Mo0.75W0.25S2 on MoTe2 by r2SCAN+rVV10 with HSE06 band edges (remark: this method failed a lab check: barrier for holes) -> hole barrier from the lower sheet into the upper 1.007 eV
Si0.0625Ge0.9375/GaAs on GaAs(110) by HSE06+SOC (remark: this method failed a lab check: barrier for electrons) -> electron barrier from the first layer into the second 0.031 eV